r2SCAN+rVV10 gives a single iridium adatom on iridium (111) with platinum on a quarter of the top-layer lattice sites (remark: the added element's arrangement is assumed) a shortest adatom–Ir bond length at the global-minimum site of 2.44 angstrom, an elevation above the unadsorbed surface's outermost atom at the energetically lowest site of 1.72 angstrom, a Bader charge at the most stable site of -0.05 e and an abs(μ$_{spin}$) on the adatom (Hirshfeld, lowest site) of 0.87 μ_B.